Simulation summary

## La₂HgC₂ (C2/c, #15)
DFT-r2SCAN results
field gradient Vzz (Hg): 14.6 ×10²¹ V/m²
field gradient's asymmetry (Hg): 0.02